Computed values

According to PET-MAD-S 1.6 (machine-learned potential), hexagonal LuAP (LuAlO₃) (P6₃/mmc, No. 194) has an average volume per atom of 11.2 Å3/atom.

According to PET-OMAD-S (machine-learned potential), cubic zinc aluminum selenide (ZnAl₂Se₄) (Fd3̄m, No. 227) (remark: without LO-TO splitting) has an ω_max(Γ) of 374 cm-1.

At the MACE-MPA-0 (machine-learned potential) level, trigonal AgCu₂Sb (P3m1, No. 156) shows an average volume per atom of 17.8 Å3/atom.

According to GGA-PBEsol, Pt3Pd5Si8 (Pm) (+1.2% shear strain between [001] and [010]) has a density of states N(E) averaged over approximately EF ± 0.4 eV of 0.253 states/eV per atom, a total energy per atom referenced to zero strain of 0.575 meV/atom and a shear stress τ of 1.054 GPa.

According to GGA-PBEsol, trigonal CoPd (P3m1, No. 156) (FM ordering) has a magnetization M of 1.04 μB/atom. Measurements on CoPd (Fm-3m) find a saturation moment per atom of 1.16 μB (extrapolated to 0 K and infinite field, magnetic induction).

At the r²SCAN level, cubic Ti₃Fe₅ (Im3̄m, No. 229) (remark: doubtful) shows a magnetization M of 0.74 μB/atom.

At the PET-OMAD-S (machine-learned potential) level, tetragonal Al₃P₂As (I4̄m2, No. 119) shows a heat of formation of -0.52 eV per atom.

At the r²SCAN level, hexagonal ordered W₀.₂₅Mo₀.₇₅C (P6₃/mmc, No. 194) (+2.4% (0001) biaxial strain) shows a calculated electronic band gap of 0.00 eV.

At the rev-vdW-DF2 level, GeBi4Te7 (P-3m1) (+2% biaxial strain in the (0001) plane) shows an average volume per atom of 33.9 Å3/atom.

According to GGA-PBEsol, an isolated sheet of Hf₂VSe₆ (ε_biax = -1.2% in plane) has a work function of 5.35 eV.

At the GGA-PBE level, monoclinic Co₃Ni₂Si₁₀ (C2/m, No. 12) (+2% strain along the [010] axis, no transverse cell relaxation) shows a density of states N(E) averaged over approximately EF ± 0.4 eV of 0.234 states/eV per atom, a total energy per atom referenced to zero strain of 4.361 meV/atom and a uniaxial tensile stress (negative in compression) of 5.362 GPa.

At the r²SCAN level, NiCO3 (R-3c) (+2% uniaxial strain along [11-20], other dimensions held) (remark: doubtful) shows a hole effective mass (harmonic mean over directions) of 3.322 m0.

According to PW91, Mn3Ir (P63/mmc) (+2.4% biaxial strain in the (10-10) plane) has a density of states N(E) averaged over approximately EF ± 0.2 eV of 1.156 states/eV per atom, a total energy per atom referenced to zero strain of 21.59 meV/atom and a ⟨σ∥⟩ (tension positive) of 12.05 GPa.

According to GGA-PBE, tetragonal barium iron tantalate (Ba₂FeTaO₆) (P4/mmm, No. 123) has a density of states N(E) averaged over approximately EF ± 0.2 eV of 0.259 states/eV per atom, a spin polarization near EF of -45.07 % and a largest local magnetic moment (spin contribution) of 3.204 μB.

At the TPSS level, trigonal CdSiMoO₆ (P312, No. 149) (remark: doubtful: it includes the strain energy of another functional's geometry) shows a heat of formation of -1.97 eV per atom.

According to SevenNet-l3i5 (machine-learned potential), trigonal Mg₂Hg₂S₃Se (P3m1, No. 156) has a heat of formation of -0.75 eV per atom.